DFT results

a-InGaZnO4 containing one V_O, model 7 (168 atoms/cell), Fermi level at E_C, reservoir ½O2 by r2SCAN meta-GGA (remark: a learned potential made the glass; not checked against measurements; corrected for the glass's own relaxation) => E_f + E_m (lowest formation energy, long-range migration barrier), q = +2 3.08 eV